* hexagonal CuLa3GeSe7 in P63, No. 173, As-on-Se substitution (site 1 of 3), 1 in 14: PW91 computed widest DOS gap near the Fermi level EF 1.192 eV, computed energy of the lowest unoccupied state relative to the highest occupied state 0.000 eV [measured: undoped CuLa3GeSe7 (hexagonal, P63): band gap = 2.0 eV (approximate value)]
* monoclinic AsPS3 in P21/c, No. 14, free-standing 2D crystal, 2 layers: HSE06@PBE E_vac − E_VBM 6.3 eV
* orthorhombic ZnMnF2Cl2 in Cmmm, No. 65: PET-OMat-S (machine-learned potential) G_Hill 22.11 GPa, VRH Young's modulus 59.69 GPa
* Si15P in F-43m: DFT (r2SCAN) lattice parameter a 10.84 angstrom
* Ni2Co2Fe, (100) thin film, about 11 Å thick (on the ordered crystal's own axes), with Pt for the outermost Co: DFT (PBE) DOS near EF (about ±0.2 eV) 1.159 states/eV per atom, electron spin polarization in an energy window around EF -60.10 %, largest single-site spin moment (m_max) 2.743 μB
* ScIn3O6 in R3: DFT-LDA (remark: doubtful: it includes the strain energy of another functional's geometry) ΔEf -2.3 eV per atom
* trigonal ordered Ge0.875Si0.125 in P3m1, No. 156, neutral missing Ge atom (site 4 of 7), 32-atom cell, Si-rich: TPSS (remark: doubtful: it includes the strain energy of another functional's geometry) E_f 2.2 eV
* InAl4P2As3 in R3m: DFT (PBEsol) lattice parameter a 4.009 angstrom, c-axis lattice parameter 49.29 angstrom
* tetragonal AgHf2 in I4/mmm, No. 139, Sc-on-Hf substitution, 25% Sc: DFT (PBEsol) DOS near EF (about ±0.4 eV) 0.620 states/eV per atom
* HfZrN2S in Cm: hybrid DFT (HSE06) computed Eg 1.8 eV
* PdAuSn8, (010) film, about 12 Å thick (on the ordered crystal's own axes): DFT (PBE) DOS near EF (about ±0.2 eV) 0.451 states/eV per atom
* trigonal PdNa2C2 in P-3m1, No. 164, (11-20) slab, 8.9 Å film: DFT (r2SCAN) E_vac − E_VBM 3.7 eV
* monoclinic ScSbTe3 in P2/m, No. 10: hybrid DFT (HSE06) computed Eg 0.5 eV
* wurtzite zinc monoselenide, (10-10) slab, 10.5 Å film: HSE06@PBE computed Eg 2.7 eV [measured: bulk ZnSe (wurtzite, P63mc): band gap = 2.8 eV (300 K, direct)]
* NaInTe2 in I4/mcm: DFT (PBEsol) harmonic average of the effective mass of holes over crystal directions 0.458 m0
* tetragonal Co2La2O3Se2 in I4/mmm, No. 139, (100) slab, 6.0 Å film: DFT (PBEsol) (remark: not the ground state) surface energy σ 0.9 J/m2